Computed values

ilmenite CoMnO3 / DFT-r2SCAN / energy of formation -1.74 eV/atom
(100)-oriented GaHf6N3 surface (space group No. 11) / DFT-r2SCAN / work function 3.87 eV
Ag16Be7Ge8VS32 (space group No. 82) / r²SCANh / volume 20.0 Å³/atom
Sr7V4Te12O41 (space group No. 2) / DFT-r2SCAN / energy of formation -2.00 eV/atom
TaWMo (space group No. 42) / DFT-r2SCAN / volume 16.4 Å³/atom
AsTe (space group Fm-3m) / r²SCANh / density 6.62 g/cm³ / energy above competing phases 202 meV/atom
Li3Sc5S8 (space group R-3m) / DFT-r2SCAN / bulk modulus 75 GPa
Re2Si (space group No. 139) / DFT-r2SCAN / bulk modulus 340 GPa
RbAu3Se2 (space group P-3m1) / r²SCAN+rVV10 / shear modulus 9 GPa / Young's modulus 23 GPa
Sb2SiTe4 (space group No. 166) / DFT-HSE06 / calculated band gap 0.40 eV
(10-11)-oriented Ga2V3O8 surface (space group No. 186) / DFT-r2SCAN (remark: may be polar) / surface energy 1.38 J/m2
Cu2NiTeO6 (space group No. 73) / r²SCAN+U / bulk modulus 167 GPa
Ta4Nb4Ru (space group No. 139) / r²SCAN+rVV10 / bulk modulus 209 GPa
(110)-oriented BaLaGa3O7 surface (space group No. 35) / DFT-r2SCAN / surface energy 1.43 J/m2
PdTl2As (space group R3m) / r²SCAN+rVV10 (remark: with spin-orbit coupling) / energy above competing phases 78 meV/atom
ordered Sb2Se2.25S0.75 (space group No. 2) / r²SCAN+rVV10 / bulk modulus 26 GPa
(0001)-oriented YSiI surface (space group No. 164) / r²SCAN+rVV10 / surface energy 0.12 J/m2
(012)-oriented Ca2ZnAsN surface (space group No. 11) / DFT-r2SCAN / surface energy 0.74 J/m2
CuHg3Cd8Te12 (space group P1), (100) surface / r²SCAN+rVV10 / surface energy 0.40 J/m2
Y2PdZn16 (space group R3m), (11-20) surface / DFT-r2SCAN / surface energy 1.28 J/m2
Mg3In5 (space group No. 139) / DFT-r2SCAN / calculated band gap 0.00 eV
Sr2SeS (space group R-3m) / G0W0 with the Bethe-Salpeter equation (from r²SCAN) (remark: with another exciton's binding energy) / energy of the lowest direct exciton by G0W0 and the Bethe-Salpeter equation 4.37 eV
ZnPbSbAs (space group No. 9) / r²SCAN+rVV10 / volume 29.2 Å³/atom
Ba3SrSb2O9 (space group No. 176) / DFT-r2SCAN / net moment 0.00 μB/atom